Q: What does r²SCAN+U shifted to the HSE06 gap give for ZrFe2O5 in Cmcm?
A: The refractive index at 589 nm for light polarized along a is 2.19, the refractive index for 589 nm light polarised parallel to the b-axis is 2.16 and the real part of the refractive index for E ∥ c at 589 nm is 2.15.

Q: What does r²SCAN+rVV10 shifted to the HSE06 gap give for ordered Rb0.5Na1.5AuSb in Pm?
A: The refractive index for 589 nm light polarised parallel to the b-axis is 2.83, the n(589 nm) at 34° from the a axis is 3.17 and the refractive index at 589 nm at 48° to the c axis is 5.41.

Task: estimate the r²SCAN+rVV10 shifted to the HSE06 gap result for TiTl2Cl4F2 in C2/m.
Answer: refractive index at 589 nm at 43° to the c axis 2.01, refractive index for 589 nm light polarised parallel to the b-axis 2.23 and n(589 nm) at 33° from the a axis 2.32

Task: estimate the r²SCAN shifted to the HSE06 gap result for Bi4Ru2O11 in P-1.
Answer: n(589 nm) at 45° from the a axis 3.64, n(589 nm) at 42° from the b axis 3.83 and refractive index at 589 nm at 21° to the c axis 4.46

Q: What does r²SCAN+U shifted to the HSE06 gap give for VTaMnO6 in P-31c?
A: The n(E ⊥ c) at 589 nm is 3.61 and the real part of the refractive index for E ∥ c at 589 nm is 3.50.

Q: What does r²SCAN+rVV10 shifted to the HSE06 gap give for IrKH2Cl8 in P-1?
A: The n(589 nm) at 33° from the a axis is 1.43, the n(589 nm) at 41° from the b axis is 1.31 and the refractive index at 589 nm nearly normal to the ab plane is 2.86.

Q: What does r²SCAN+U shifted to the HSE06 gap give for Sr2CrNbO6 in C2/m?
A: The RI at 589 nm (almost normal to the bc plane) is 2.22, the n(589 nm) at 27° from the b axis is 2.22 and the refractive index at 589 nm at 26° to the c axis is 2.24.

Q: What does r²SCAN shifted to the HSE06 gap give for Np2CeCa3N6 in C2/m?
A: The refractive index at 589 nm at 36° to the c axis is 2.65, the n(589 nm) at 24° from the a axis is 2.56 and the refractive index for 589 nm light polarised parallel to the b-axis is 2.82.